Within rev-vdW-DF2 on r²SCAN+rVV10 geometries, one triplet O2 molecule in amorphous GeS2 (at one cell's lowest site, centred 3.28 Å from the nearest atom of the undisturbed glass, closest contact O to Ge 3.02 Å) (remark: not checked against measurements; a learned potential made the glass; the search can miss sites where the gas takes an electron or reacts) is found to have a solution energy (from the free gas, negative if bound) of -0.22 eV. Os on the Si site (Os_Si) in Ni₃Si (trinickel silicide) (Pm3̄m) was studied in RPBE on r²SCAN geometries (remark: not checked against measurements), where its solution energy (against bulk Os and bulk Si) equals 2.99 eV. Within PBEsol on r²SCAN geometries, In on C's site in ZrC (Fm-3m) (rich limits set by the pure elements or spontaneous vacancies, ignoring other compounds) (remark: not checked against measurements) is found to have a solution energy (Zr-rich, In from bulk In) of 4.42 eV and a solution energy (C-rich, In from bulk In) of 5.39 eV. Ni_i in amorphous Si₄O₅N₂ (charge +2, Fermi level at mid-gap, mean over cells' lowest sites) was studied in PBEsol on r²SCAN geometries (remark: not checked against measurements; a learned potential made the glass), where its solution energy (against bulk Ni) equals 4.29 eV and its solution energy (against a free Ni atom) equals -1.17 eV. Sn on the B site (Sn_B) in HfB₂ (hafnium diboride) (P6/mmm) was studied in PBEsol on r²SCAN geometries (remark: not checked against measurements; may not be converged with the cell's size), where its solution energy (against bulk Sn and bulk B) equals 7.93 eV. Within r2SCAN meta-GGA, Au on Sc's site in ScAl (Pm-3m) (remark: not checked against measurements) is found to have a solution energy (against bulk Au and bulk Sc) of 0.41 eV. Within r2SCAN meta-GGA, C bound to a monovacancy in Re (rhenium) (P6₃/mmc) (C next to 5 Re, including the vacancy's formation, C taken from CH4 with release of H2) (remark: not checked against measurements) is found to have a solution energy (without zero-point energy) of 4.14 eV and a solution energy (with zero-point energy) of 3.59 eV. an additional titanium atom in an amorphous Si-rich SiN:H matrix with 13 atomic percent hydrogen (charge +4, Fermi level at mid-gap, mean over cells' lowest sites) was studied in HSE06 on r²SCAN geometries (remark: not checked against measurements; the glass is a bond-switching model; charge or spin leaves the guest in some cells; an electronic state is unsure; the guest binds to a flaw of the glass in some cells), where its solution energy (against a free Ti atom) equals 1.57 eV.